TiPtCu [I4mm] / DFT (r2SCAN) / bare conduction-electron plasma energy E<sub>p</sub> 3.78 eV / smallest eigenvalue of the unscreened plasma frequency tensor 3.27 eV / first (lowest) plasmon energy 12.56 eV / interband absorption edge 0.57 eV / fraction of incident sunlight absorbed by an opaque specimen 50 % / visible light transmission (VLT) through a 10 nm film 27 %
RbYF4 [Cmcm] / hybrid DFT (HSE06) / calculated direct gap E<sub>g</sub>^dir 8.32 eV / calculated band-gap energy (incl. SOC) 8.32 eV